Computed values

## Cu2RuO6 (space group P63/mcm)
r²SCAN results
density ρ: 6.03 g/cm³
E_compound − E_competing phases: 308 meV atom⁻¹
cohesion energy: 3.91 eV/atom
DOS at E_F: 0.52 per eV per atom